compound	symmetry	functional	result	measured
cubic V<sub>2</sub>ZrO<sub>7</sub>	Pa-3	hybrid DFT (HSE06)	theoretical direct gap E<sub>g</sub>^dir 4.18 eV; crystal density 2.88 g/cm³; energy above the lowest-energy combination of other phases -75 meV/atom	optical gap 2.05 eV (ceramic, 298 K, UV-vis absorption), density 3.0223 g/cm³ (cubic, ceramic, 300 K, XRD Rietveld refinement)
InSb<sub>3</sub>O<sub>14</sub>P<sub>2</sub>	C2/m	r2SCAN+rVV10	theoretical direct gap E<sub>g</sub>^dir 3.30 eV	-
La<sub>2</sub>CaTe<sub>4</sub>	R-3m	hybrid DFT (HSE06)	theoretical direct gap E<sub>g</sub>^dir 2.34 eV; theoretical fundamental gap including spin–orbit effects 1.67 eV	-
Sr2Pt(OH)2S2	C2/m	hybrid DFT (HSE06)	theoretical direct gap E<sub>g</sub>^dir 2.90 eV	-
Mo<sub>3</sub>Ni<sub>2</sub>O<sub>12</sub>	Pbcn	r2SCAN+U	theoretical direct gap E<sub>g</sub>^dir 0.82 eV	-
HfNiGe	F-43m	hybrid DFT (HSE06)	theoretical direct gap E<sub>g</sub>^dir 1.70 eV; theoretical fundamental gap including spin–orbit effects 0.65 eV	-
TiSi<sub>2</sub>N<sub>4</sub>	P6<sub>3</sub>/mmc	hybrid DFT (HSE06)	theoretical direct gap E<sub>g</sub>^dir 2.77 eV	-
Na<sub>6</sub>B<sub>2</sub>O<sub>7</sub>	P2<sub>1</sub>	hybrid DFT (HSE06)	theoretical direct gap E<sub>g</sub>^dir 5.14 eV; crystal density 2.50 g/cm³; energy above the lowest-energy combination of other phases 45 meV/atom	-